DFT results

- alpha-cristobalite SiO2 (101) surface carrying 4.9 × 10¹⁴ single silanols/cm², band of the C-C stretch of CH bonded to two C and Hf (mixed with the skeletal bend at HfH bonded to five C, N and O; the lower in wavenumber of 2 such; one mode per cell) at the reacting site after the step O-Hf(C5H5)(NMe2)2* → O-HfH(C5H5)(NMe2)* + MeN=CH2 (earlier: HfCp(NMe2)3 binds at O-H and loses NMe2 as HNMe2), simulation cell of 1.6 nm²: GGA-PBEsol (remark: not checked against measurements; the product may have lower forms) surface-normal component of the infrared intensity per cell 0.4 km/mol
- the gas-phase ion-pair formation e⁻ + Ir(CO)3(NO) → Ir(CO)2(NO)⁻ + CO⁺ + e⁻: r2SCAN-D4//ωB97X-D3(BJ) (remark: not checked against measurements) thermochemical reaction threshold ΔE(0 K) 13.11 eV
- amorphous indium gallium zinc oxide with an atomic ratio of In:Ga:Zn = 2:2:1, O atom (bonded to 2 In and 1 Ga; 2.97 Å from the defect) at interstitial H (charge -1; as H on metal; nearest metals In at 1.7 Å, Ga at 2.5 Å, Ga at 2.6 Å, Ga at 3.3 Å and Ga at 3.3 Å): r²SCAN (remark: such values missed their lab check; a learned potential made the glass; the structure isn't a minimum in HSE06; usually not the lowest form at this charge) ¹⁷O quadrupole coupling C_Q (eQV_zz/h) 4.88 MHz, EFG asymmetry parameter η 0.43
- CH3C(C)CH2 adsorbed on Al-terminated Al3Ta(110): rev-vdW-DF2 (remark: this method missed its lab check) formation energy relative to CH4(g) and H2(g) 4.06 eV
- diamond-cubic germanium in Fd-3m, #227, W in an interstitial position (W_i): DD-RSH-CAM (remark: an unsure finite-size correction; a lower state may be missing; this method missed its lab check on levels) ZPL position for hole capture by a center of charge 0 0.42 eV, dFC (hole capture, initial charge state 0) 0.47 eV, mean phonon energy ħω for hole capture at q = 0 12 meV, HR factor S, lower limit (h⁺ capture, charge state 0) 38.0, classical barrier for nonradiative hole capture in charge state 0 0.00 eV
- clean TiN(100), tetrakis(dimethylamido)zirconium adsorbed on a full inhibitor layer of acetylacetone (enol) (bound by Hacac → C5H7O2* + ½ H2; 3.4 per nm²), less one molecule per cell,, 1.78 nm² surface unit cell, gas-phase pressure of 10 Pa: transition-state theory on r2SCAN+rVV10 (remark: not checked against measurements; with estimated vibrations) base-10 logarithm of the equilibrium fractional coverage of the intact adsorbate at 250 °C, without reactions -8.4
- gas-phase dissociation GaMe2(NCO)⁻ → GaMe2⁻ + NCO: ωB97M-V//ωB97X-D3(BJ) (remark: not checked against measurements) dissociation energy D_0 4.19 eV
- Ru(0001) (clean surface), Cl atom (in AlCl2; bonded to Al, and to Ru of the surface) of reacted AlCl3 (split into AlCl2 (on Ru) and Cl (on Ru)), θ = 0.99 nm⁻²: r2SCAN+rVV10 (remark: other products may be lower) bond distance R(Cl–Al) 2.26 Å, interatomic distance of the Cl-Ru bond (adsorbate to substrate) 2.49 Å, height h above the top non-H atom of the adsorbate-free slab 2.5 Å
- an O vacancy with added H near the interface of HfO2/SiO2 on Si0.75Ge0.25(001) strained to Si, 0.1 Å into the amorphous SiO2 from interface 1, the upper (001) face of Si0.75Ge0.25 against SiO2: HISS (remark: one site in one model; the same calculation in HSE06 missed its lab check) ε(+1/-1) − E_VBM, Si0.75Ge0.25 0.82 eV
- a 3-atom Rh cluster on bare RuAl(110), lowest form found, unreacted with the surface: RPBE (remark: the same calculation in r2SCAN+rVV10 missed its lab check) energy gain per atom on clustering of isolated adatoms (positive if clustering is favorable) 0.28 eV, ΔE for detaching one adatom to infinite separation on the surface 0.56 eV, per-atom energy with the bulk metal as zero 0.37 eV, binding energy per atom relative to free atoms (positive = bound) 4.61 eV
- alpha-Al2O3 in R-3c, C on O's site next to interstitial H, charge -1, atom: O with 4 Al at 1.80 to 2.08 Å, 2.6 Å from the defect: HSE06 ΔSCF on r2SCAN geometries (remark: such values missed their lab check) O 1s core-electron binding energy shift (ΔCEBE) relative to the pristine lattice -0.88 eV
- reaction Al(C2H5)(Cp)* → Al(Cp)* + C2H5* on Al/Ir-terminated IrAl(110): RPBE//rev-vdW-DF2 (remark: this method puts whole depositions too far uphill) energy change of the surface reaction, each species adsorbed on its own -0.11 eV